| Formula | Symmetry | Method | Remark | Result |
|---|---|---|---|---|
| K₄BeAsP | #160 | PBEsol | doubtful | mh* (harmonic average over directions) 2.435 m0 |
| La3Co7Pd2 | R-3m | LDA | - | electronic DOS in a window of about ±0.4 eV centered on the Fermi energy 1.300 states/eV per atom; spin polarization near EF -54.98 %; highest spin magnetic moment among all atomic sites 1.220 Bohr magnetons |
| Ga₅N₂P₂As | #22 | HSE06 | - | calculated electronic band gap 1.35 eV |
| Cu2AlInO4 | R-3m | PBEsol | - | shear modulus (VRH average) 49.08 GPa; Hill Young's modulus EH 132.9 GPa; C11 199.3 GPa; C12 86.41 GPa; C13 112.0 GPa |